We ran DFT (r2SCAN) on the Σ9 (552)/(-1-12)[1-10] asymmetric tilt grain boundary in CsCl-type NiAl (remark: not checked against measurements; may depend on the cell's size) and found that its GBE is 1.248 J/m^2 and its interface excess volume per area is 0.35 Å.

When the Σ9 (111)/(-1-15)[1-10] asymmetric tilt grain boundary in CsCl-type RhAl is calculated with DFT (PBEsol) (remark: not checked against measurements), the grain boundary formation energy is 1.685 J/m^2.

We ran RPBE on an asymmetric Σ3 (55-4)//(-1-18) tilt boundary about [1-10] in BCC Ta (remark: the same calculation in r2SCAN missed its lab check) and found that its grain boundary formation energy is 0.664 J/m^2.

When the Σ27 (115)[1-10] symmetric tilt grain boundary in diamond-cubic Ge is calculated with hybrid DFT (HSE06) (remark: not checked against measurements), the grain boundary formation energy is 0.411 J/m^2.

When the (30-34) twin boundary in WC-type WC is calculated with DFT (PBEsol) (remark: not checked against measurements; a lower structure may exist), the grain boundary formation energy is 3.486 J/m^2.

We ran RPBE on the Σ3 (110) twist grain boundary in rock-salt ZrN (remark: not checked against measurements) and found that its grain boundary formation energy is 1.999 J/m^2.

When Σ3 (55-1)/(117)[1-10] asymmetric tilt grain boundary in fcc Rh is calculated with RPBE (remark: the same calculation in r2SCAN missed its lab check), the grain boundary formation energy is 0.925 J/m^2.

When the (201)/[010] STGB in C11b MoSi<sub>2</sub> is calculated with DFT (r2SCAN) (remark: not checked against measurements), the GBE is 2.064 J/m^2 and the interface excess volume per area is 0.26 Å.

When the Σ9 (221)[1-10] symmetric tilt grain boundary in diamond-cubic Si is calculated with DFT (PBEsol) (remark: not checked against measurements), the grain boundary formation energy is 0.182 J/m^2.

When the Σ33 (225)[1-10] symmetric tilt grain boundary in fcc Ir is calculated with DFT (r2SCAN) (remark: this method missed its lab check), the GBE is 1.268 J/m^2 and the interface excess volume per area is 0.24 Å.

When the asymmetric 45.0° grain boundary (4 -4 1)/(-1 -14 10) (Σ99) in CsCl-type RuAl is calculated with DFT (PBEsol) (remark: not checked against measurements), the GBE is 1.79 J/m^2.

We ran DFT (PBEsol) on the Σ3 (112)[1-10] symmetric tilt grain boundary in bcc Fe (remark: the same calculation in r2SCAN missed its lab check; sensitive to the k-points) and found that its grain boundary formation energy is 0.545 J/m^2.

We ran DFT (r2SCAN) on the (110) twin interface in MnP-type NiSi (remark: not checked against measurements) and found that its GBE is 0.647 J/m^2 and its interface excess volume per area is -0.05 Å.

When the Σ5 (210) twin boundary in B20 CoSi is calculated with DFT (PBEsol) (remark: not checked against measurements), the grain boundary formation energy is 1.042 J/m^2.

When the Σ9 (111)/(-1-15)[1-10] asymmetric tilt grain boundary in rock-salt TaC is calculated with DFT (r2SCAN) (remark: not checked against measurements), the GBE is 2.046 J/m^2 and the interface excess volume per area is 0.33 Å.

When the Σ25 (534)[11-2] symmetric tilt grain boundary in bcc Mo is calculated with DFT (r2SCAN) (remark: this method missed its lab check), the GBE is 1.945 J/m^2 and the interface excess volume per area is 0.21 Å.

We ran DFT (r2SCAN) on the Σ93 (825)[11-2] symmetric tilt grain boundary in fcc Cu (remark: this method missed its lab check) and found that its GBE is 0.903 J/m^2 and its interface excess volume per area is 0.25 Å.

We ran DFT (PBEsol) on (11-24)/(11-24) symmetric tilt interface with common [1-100] axis between two grains of hcp Zr (remark: the same calculation in r2SCAN missed its lab check; a lower structure may exist; may depend on the cell's size; the boundary is a wide layer) and found that its grain boundary formation energy is 0.520 J/m^2.

When the asymmetric 81° grain boundary (4 -1 -3)/(2 -1 -15) in D023 Al3Zr is calculated with RPBE (remark: not checked against measurements), the GBE is 1.09 J/m^2.

When the asymmetric 61.9° grain boundary (1 -5 5)/(-7 -1 1) (Σ17) in fluorite AuAl2 is calculated with DFT (PBEsol) (remark: not checked against measurements), the GBE is 0.79 J/m^2.

When the Σ3 (111)[1-10] symmetric tilt grain boundary in L12 Al3Sc is calculated with DFT (PBEsol) (remark: not checked against measurements; sensitive to the k-points), the grain boundary formation energy is 0.074 J/m^2.

When the (43-73) twin boundary of hexagonal close-packed Ru is calculated with RPBE (remark: the same calculation in r2SCAN missed its lab check; a lower structure may exist; may depend on the cell's size), the grain boundary formation energy is 1.842 J/m^2.

When the Σ41 (540)[001] symmetric tilt grain boundary in rock-salt TiN is calculated with RPBE (remark: not checked against measurements; a lower structure may exist), the grain boundary formation energy is 1.540 J/m^2.

We ran DFT (r2SCAN) on an hcp Os bicrystal boundary of symmetric tilt type, GB plane (10-15), tilt axis [1-210] (remark: this method missed its lab check) and found that its GBE is 2.269 J/m^2 and its interface excess volume per area is 0.29 Å.